First-principles data

DFT-PBEsol predicts that Co2GeS2Se (space group P21) has a lattice parameter along the a axis of 5.514 angstrom, a length of lattice vector b of 5.511 angstrom, a c lattice constant of 5.524 angstrom, a density of 6.603 g/cm^3, a mean nearest-neighbor separation of 2.239 angstrom and a conventional-cell β of 91.52 °.

DFT-PBE predicts that H(O) (site 6 of 6) in TaNbO5 (space group No. 10) (5% H-doped) has a lattice parameter along the a axis of 5.803 angstrom, a length of lattice vector b of 3.602 angstrom, a c lattice constant of 11.93 angstrom, an average bond length at the dopant site (2 nearest neighbors) of 2.013 angstrom and a relative change in volume per atom of -0.249 %.

r²SCAN+D3(BJ) gives Nb(Mo) (site 2 of 4) in ordered MoS0.75Se1.25 (space group No. 156) (1 out of 12) a lattice parameter along the a axis of 3.267 angstrom, a c lattice constant of 25.35 angstrom, an average bond length at the dopant site (6 nearest neighbors) of 2.504 angstrom and a relative change in volume per atom of 0.287 %.

DFT-r2SCAN gives ordered PbSe0.5Te0.5 (space group No. 99) a lattice parameter along the a axis of 4.502 angstrom, a c lattice constant of 6.455 angstrom, a density of 7.882 g/cm^3, a mean nearest-neighbor separation of 3.030 angstrom and a minimum nearest-neighbour distance of 2.918 angstrom.

rev-vdW-DF2 gives Fe(W) (site 2 of 4) in ordered WSe0.25Te1.75 (space group No. 156) (1 out of 12) a lattice parameter along the a axis of 3.519 angstrom, a c lattice constant of 27.70 angstrom, an average bond length at the dopant site (6 nearest neighbors) of 2.569 angstrom and a relative change in volume per atom of -0.247 %.

DFT-PBEsol gives Sb substituting for Si (site 3 of 3) in Ge3Si3N8 (space group Pm) (1 in 6) a lattice parameter along the a axis of 8.051 angstrom, a length of lattice vector b of 3.070 angstrom, a c lattice constant of 7.881 angstrom, an average bond length at the dopant site (4 nearest neighbors) of 2.055 angstrom and a relative change in volume per atom of 3.940 %.

DFT-PBE predicts that In5AlAs6 (space group No. 8) has a lattice parameter along the a axis of 22.45 angstrom, a length of lattice vector b of 4.318 angstrom, a c lattice constant of 7.482 angstrom and a conventional-cell β of 109.5 °.

DFT-PBEsol predicts that AuS (space group No. 186) has a lattice parameter along the a axis of 3.838 angstrom, a c lattice constant of 6.786 angstrom, a density of 8.784 g/cm^3, a mean nearest-neighbor separation of 2.364 angstrom and a minimum nearest-neighbour distance of 2.364 angstrom.

DFT-r2SCAN predicts that rutile ZnF2 (space group No. 136) has a lattice parameter along the a axis of 4.704 angstrom, a c lattice constant of 3.127 angstrom, a density of 4.963 g/cm^3, a mean nearest-neighbor separation of 2.017 angstrom and a Zn–neighbour distance averaged over the 6 closest atoms of 2.032 angstrom. As measured, it has a = 4.7, c = 3.13 Å (rutile) and a density of 4.84 g/cm³ (tetragonal).

DFT-r2SCAN predicts that Ge(As) (next to 1 Al and 3 Ga) in ordered Ga0.75Al0.25Sb0.5As0.5 (space group No. 25) (25% Ge-doped) has a lattice parameter along the a axis of 4.171 angstrom, a length of lattice vector b of 8.354 angstrom, a c lattice constant of 11.88 angstrom, an average bond length at the dopant site (4 nearest neighbors) of 2.473 angstrom and a relative change in volume per atom of 0.177 %.

DFT (LDA) gives ordered PbS0.25Se0.25Te0.5 (space group No. 160) a lattice parameter along the a axis of 4.363 angstrom and a c lattice constant of 42.65 angstrom.

DFT-PBE predicts that YIn2Ga9N12 (space group P1) has a lattice parameter along the a axis of 6.323 angstrom, a length of lattice vector b of 6.677 angstrom and a c lattice constant of 8.539 angstrom.

DFT-PBEsol predicts that Ga4Al3As7 (space group No. 8) has a lattice parameter along the a axis of 6.967 angstrom, a length of lattice vector b of 4.022 angstrom and a c lattice constant of 23.10 angstrom.

PBE+D3(BJ) predicts that P(S) in NbWSSe3 (space group No. 156) (1 out of 4) has a lattice parameter along the a axis of 3.323 angstrom, a c lattice constant of 12.38 angstrom, an average bond length at the dopant site (3 nearest neighbors) of 2.430 angstrom and a relative change in volume per atom of -0.480 %.

DFT-PBEsol predicts that W(Hf) in ordered Hf0.5Ti0.5Si (space group No. 11) (25% W-doped) has a lattice parameter along the a axis of 5.049 angstrom, a length of lattice vector b of 3.675 angstrom, a c lattice constant of 6.569 angstrom, an average bond length at the dopant site (7 nearest neighbors) of 2.625 angstrom and a relative change in volume per atom of -2.767 %.

DFT-PBEsol predicts that S(As) (next to 3 Al and 1 Ga) in GaAlNAs (space group No. 6) (25% S-doped) has a lattice parameter along the a axis of 5.711 angstrom, a length of lattice vector b of 3.567 angstrom, a c lattice constant of 6.234 angstrom, an average bond length at the dopant site (4 nearest neighbors) of 2.420 angstrom and a relative change in volume per atom of -0.510 %.

PBE+D3(BJ) predicts that PtSSe (space group No. 164) has a lattice parameter along the a axis of 3.673 angstrom, a c lattice constant of 9.512 angstrom, a density of 9.148 g/cm^3, a mean nearest-neighbor separation of 2.449 angstrom and an avg. interlayer spacing of 4.756 angstrom.

DFT-PBEsol predicts that Au(Ir) (site 1 of 2) in Ir3Co5 (space group No. 42) (-3.6% biaxial strain in the (100) plane ({11-20} of the parent hexagonal lattice), 8.33% Au doping) has a lattice parameter along the a axis of 5.405 angstrom, a length of lattice vector b of 7.999 angstrom, a c lattice constant of 8.534 angstrom, an average bond length at the dopant site (12 nearest neighbors) of 2.579 angstrom and a relative change in volume per atom of 0.754 %.

DFT-PBEsol gives ordered Sn0.5Ge1.5SiN4 (space group No. 6) a lattice parameter along the a axis of 7.965 angstrom, a length of lattice vector b of 3.085 angstrom, a c lattice constant of 8.087 angstrom and a conventional-cell β of 119.3 °.

DFT-PBEsol predicts that SiC (space group P3m1) has a lattice parameter along the a axis of 3.084 angstrom and a c lattice constant of 12.62 angstrom.

DFT-PBEsol gives WNbO4 (space group No. 65) a lattice parameter along the a axis of 6.988 angstrom, a length of lattice vector b of 7.040 angstrom and a c lattice constant of 2.765 angstrom.

DFT-r2SCAN predicts that RuIr3O8 (space group No. 65) has a lattice parameter along the a axis of 6.361 angstrom, a length of lattice vector b of 6.368 angstrom and a c lattice constant of 6.325 angstrom.

DFT-PBEsol gives SrZn2Ag (space group No. 123) a lattice parameter along the a axis of 3.436 angstrom, a c lattice constant of 7.024 angstrom, a density of 6.532 g/cm^3, a mean nearest-neighbor separation of 2.827 angstrom and a minimum nearest-neighbour distance of 2.635 angstrom.

DFT-PBEsol gives Cu4OS (space group P-43m) a lattice parameter along the a axis of 4.529 angstrom, a density of 5.402 g/cm^3, a mean nearest-neighbor separation of 1.875 angstrom and a minimum nearest-neighbour distance of 1.833 angstrom.